Calculated properties

crystal  space group  system  method  remark  substitution energy [eV]
tetragonal silver indium selenide  -  Pt_In defect, 1 in 8  r2SCAN+D3(BJ)  doubtful: it includes the strain energy of another functional's geometry  2.87
Ga2ZnSiAs4  I-42m, tetragonal  In_Ga defect, 1 in 10  r2SCAN+rVV10  -  0.32
intermetallic La3Pt8Ni  R-3m, rhombohedral  Zr_La defect (20-fold site), 1 in 12  PBEsol  -  1.78
wolframite-type scandium tantalate  -  As_Sc defect, 1 in 4  r2SCAN+rVV10  -  7.98